DFT results

Formula, System, Functional, Remark, Result
H2O2 on an initially clean (100) surface of TiN, "adsorbed as the whole molecule, 0.86 per square nanometre", RPBE, "the same calculation in r2SCAN+rVV10 missed its lab check; at best metastable, as a reacted form is lower in r2SCAN+rVV10", ΔE_ads (negative means binding) -0.35 eV
bare α-Al2O3(0001), "N atom (bonded to H and 2 C, and to Al of the surface) of intact adsorbed HNMe2, coverage 0.73 per nm²", r²SCAN on r²SCAN+rVV10 geometries, -, N Bader charge (ground state) -1.29 e; q_Bader(N) with the core hole (hole charge included) -1.25 e; gain in QTAIM electron population of the adsorbate due to the core hole (exaggerates the charge transfer) 0.11